Computed values

PdZr$_{6}$Te$_{2}$(10$\bar{1}$0) (P$\bar{6}$2m, No. 189), 6.7 Å thick
functional: r2SCAN meta-GGA
density of states within about 0.2 eV of the Fermi level: 1.540 states/eV per atom

HfBeSi (P6$_{3}$/mmc, No. 194), point defect Ga$_\text{Si}$, 1 out of 24
functional: HSE06 hybrid DFT
calculated gap between filled and empty levels: 0.000 eV

UAsSb (P4/nmm, No. 129), point defect V$_\text{Sb}^{×}$, supercell size: 24 atoms
functional: DFT (PBEsol)
density of states within about 0.4 eV of the Fermi level: 1.985 states/eV per atom
largest spin moment on one atom: 1.614 μB

CuCo(10$\bar{1}$1) (R$\bar{3}$m, No. 166), 4.3 Å thick
functional: DFT (PBEsol)
mean distance to the nearest neighbour: 2.385 Å
distance between the film's outermost nuclei: 3.488 Å
shortest distance between two atoms: 2.342 Å